Formula & Space group & System & Method & Remark & Result \\
\hline
SnIn2GeP4 & Fmm2, #42 & - & r2SCAN meta-GGA & - & electronic DOS in a window of about ±0.2 eV centered on the Fermi energy 0.093 states/eV per atom \\
Pd2Co3Pt2Ni & I-4m2, #119 & (100) in-plane biaxial strain of +0.75% & r2SCAN meta-GGA & doubtful: the cells may differ in a second way, such as a distortion that only some of them made, so their differences needn't come from the stated change & electronic DOS in a window of about ±0.2 eV centered on the Fermi energy 0.905 states/eV per atom \\
Zn4Cu3 & I4/mmm, #139 & ε_[110] = +1.5%, uniaxial & HSE06 hybrid DFT & - & electronic DOS in a window of about ±0.2 eV centered on the Fermi energy 0.196 states/eV per atom \\
La2CuSn6 & Amm2, #38 & (001) in-plane biaxial strain of +2% & vdW-DF-C09 & - & electronic DOS in a window of about ±0.2 eV centered on the Fermi energy 0.307 states/eV per atom \\
MnFeNi4Ga2 & P4/mmm & - & AM05 & doubtful: the result may owe much to the strain of another method's geometry & electronic DOS in a window of about ±0.2 eV centered on the Fermi energy 0.877 states/eV per atom \\
RhCo4Ga5 & P4/mmm, #123 & ε_[001] = -1%, uniaxial & HSE06 hybrid DFT & - & electronic DOS in a window of about ±0.2 eV centered on the Fermi energy 0.315 states/eV per atom; spin polarization P close to the Fermi level -17.65 %; largest atomic spin magnetic moment 1.185 μ_B \\
Sn4B2TeSe & P-6m2 & - & HSE06 hybrid DFT & - & electronic DOS in a window of about ±0.2 eV centered on the Fermi energy 0.298 states/eV per atom \\
Zr4NiGaN2 & P-6m2, #187 & (0001) in-plane biaxial strain of +0.75% & r2SCAN meta-GGA & - & electronic DOS in a window of about ±0.2 eV centered on the Fermi energy 0.679 states/eV per atom; total energy per atom referenced to zero strain 1.044 meV per atom; half-trace of the in-plane stress tensor (compression negative) 1.680 GPa \\